compound, case, theory, remark, result
hydroxylated α-cristobalite SiO2(101) with 4.9 single silanols per nm², "reaction O-AlMe2* + NH3 → O-AlMe(NH2)* + CH4 (co-reactant's ligand exchange; following O-H* + AlMe3 → O-AlMe2* + CH4; the grafted Al is bonded to one O and one OH of the surface), surface supercell of 1.63 nm²", transition-state theory on HSE06-D3(BJ)//r2SCAN+rVV10, r2SCAN+rVV10 missed its lab check on barriers, "log10 r (r in s⁻¹ per free site), from the gas phase at 1 Torr and 300 °C 3.2; log10 r (r in s⁻¹ per free site), from the gas phase at 1 Torr and 400 °C 3.1; log10 k_ads→TS (k in s⁻¹) at 100 °C 0.0; log10 k_ads→TS (k in s⁻¹) at 200 °C 2.4; log10 k_ads→TS (k in s⁻¹) at 300 °C 4.0; log10 k_ads→TS (k in s⁻¹) at 400 °C 5.0"
Si(100)-(2×1):F with one F on each dimer atom, "etch step (*Si)2(*SiF)Si• + HBr(g) → (*Si)2(*SiF)SiBr + H(g) (the dangling bond taking Br from HBr), cell area 1.18 nm²", transition-state theory on r2SCAN+rVV10, this method missed its lab check on barriers; semilocal DFT tends to lower or remove radicals' barriers, "log10 r (r in s⁻¹ per free site) from the gas phase at 1 Torr, 25 °C -0.4; log10 r (r in s⁻¹ per free site) from the gas phase at 1 Torr, 250 °C 1.5; log10 r (r in s⁻¹ per free site) from the gas phase at 1 Torr, 600 °C 2.7; log10 k_ads→TS (s⁻¹) at 25 °C, adsorbed state as reactant 4.7; log10 k_ads→TS (s⁻¹) at 250 °C, adsorbed state as reactant 8.4; log10 k_ads→TS (s⁻¹) at 600 °C, adsorbed state as reactant 10.4"
"otherwise H-terminated Si0.5Ge0.5(001)-(2×1), coherently strained to Si (−2.0% strain)", "reaction SiHCl3(g) → SiHCl2* + Cl* (dissociative adsorption; SiHCl2 goes to the Ge atom and Cl to the Si atom) at the two atoms of one dimer (bare Si and bare Ge), surface supercell of 2.36 nm²", transition-state theory on r2SCAN+rVV10, this method missed its lab check on barriers; a barrierless path may exist; one random arrangement of the alloy, "log10 r (r in s⁻¹ per free site), from the gas phase at 1 Torr and 400 °C 1.4; log10 r (r in s⁻¹ per free site), from the gas phase at 1 Torr and 600 °C 1.4; log10 r (r in s⁻¹ per free site), from the gas phase at 1 Torr and 800 °C 1.4; log10 r (r in s⁻¹ per free site), from the gas phase at 1 Torr and 1000 °C 1.5; log10 k_ads→TS (k in s⁻¹) at 400 °C 9.7; log10 k_ads→TS (k in s⁻¹) at 600 °C 10.1"